Computed values

Q: What does the learned potential PET-MAD, at its own relaxed structure and not DFT's give for HfCu2 (I4/mmm)?
A: The MLIP-relaxed volume is 14.99 Å³ per atom, the formation energy from a machine learning potential at its own optimized geometries is -0.134 eV per atom and the energy relative to competing phases from a machine-learning potential at its own optimized geometries is 24 meV per atom.

Task: estimate the vdW-DF3-opt2 result for La2PBr2 (R-3m).
Answer: formation enthalpy -1.86 eV per atom

Q: What does HSE06 give for BaGeTeO6 (P312)?
A: The calculated lowest direct bandgap is 5.25 eV.

Q: What does HSE06 give for Pb2SCl2 (P-3m1)?
A: The calculated band-gap energy is 2.33 eV.

Q: What does r²SCAN give for UAsSe (P4/nmm)?
A: The formation enthalpy is -1.34 eV per atom.

Q: What does VASP (PBE+U) give for the Ca impurity in Al9Ga27N36?
A: The defect level above the VBM is 0.8627 eV, the capture barrier for holes is 0.0798 eV, the common logarithm of the hole capture coefficient Ch is -6.21 cm³/s and the radiative Cn is 0.175 10⁻¹³ cm³/s.

Task: estimate the r²SCAN result for CuS2 (Pa-3).
Answer: theoretical density 4.38 g/cm3, ΔE vs. competing phases 10 meV per atom, cohesive energy (E_coh) 3.45 eV per atom and N(EF) 0.48 per eV per atom
Experiment gives it a density of 4.24 g/cm³ (pyrite type).

Task: estimate the r²SCAN result for Hg2GeO4 (C2/c).
Answer: magnetic moment 0.00 μB/atom

Q: What does VASP (r2SCAN) give for InP:Mg ([Mg] = 1×10¹³ cm⁻³, ε = +0.6%) (remark: the next with an even envelope)?
A: The energy splitting to the next level is 23.6 meV.

Task: estimate the HSE06 result for Pb2CdF6 (Immm).
Answer: calculated band-gap energy 5.19 eV

Q: What does r²SCAN give for YOsSi (P4/nmm)?
A: The theoretical density is 8.77 g/cm3, the cohesive energy (E_coh) is 6.34 eV per atom and the N(EF) is 0.639 per eV per atom.

Task: estimate the r²SCAN result for the (120) surface of SrPdP (P21/c).
Answer: workfunction 3.37 eV

Q: What does r2SCAN+rVV10 give for Pt2I3Cl (P21/c)?
A: The magnetic moment is 0.00 μB/atom.

Task: estimate the r²SCAN result for ZrTi4Te4 (I4/m).
Answer: atomic volume 22.4 Å³ per atom

Task: estimate the r²SCAN result for Zr4Al3C6 (R3m).
Answer: formation enthalpy -0.53 eV per atom

Task: estimate the r²SCAN result for the BeRh2O4 (311) surface (Fd-3m) (remark: may be polar).
Answer: γ_surf 1.76 J m⁻²

Task: estimate the band alignment in G0W0 (on r2SCAN's bands) result for the (110) surface plane of copper aluminum telluride (CuAlTe2) (I-42d).
Answer: G0W0 ionization potential 5.54 eV and G0W0 electron affinity 3.43 eV

Task: estimate the r²SCAN result for LuPd (Pnma).
Answer: theoretical density 11.26 g/cm3, cohesive energy (E_coh) 5.16 eV per atom and N(EF) 0.59 per eV per atom

Q: What does r²SCAN give for Heusler Co2VSi?
A: The site magnetic moment (max.) is 1.20 μ_B, the volume magnetization μ0M is 0.78 T, the absolute spin polarisation at the Fermi level is 100 % and the energy advantage of parallel spin alignment over the best alternative arrangement is 99 meV per magnetic atom.

Q: What does r²SCAN give for Si: the Si(001) surface with 1 Ge, 4 O and 1 H added, and 1 Si removed, structure 6da6ae?
A: The energy relative to the starting structure is -1.58 eV.

Q: What does r²SCAN give for the Na2Ba2Ta3O10 (001) surface (I4/mmm)?
A: The γ_surf is 0.68 J m⁻².

Q: What does r2SCAN+rVV10 give for Ba2CdTeO6 (Fm-3m)?
A: The theoretical density is 7.00 g/cm3, the ΔE vs. competing phases is -77 meV per atom and the cohesive energy (E_coh) is 4.79 eV per atom.

Q: What does our DFT code (r2SCAN, Freysoldt) give for the Sn impurity in Al25Ga22In1N48?
A: The depth of the (+/−) level is -0.190 eV, the effective correlation energy U_eff is 0.464 eV and the photoionization energy is 1.03 eV.

Task: estimate the rev-vdW-DF2 result for Y2NBr2 (P-3m1) (without spin polarization).
Answer: calculated band-gap energy 0.00 eV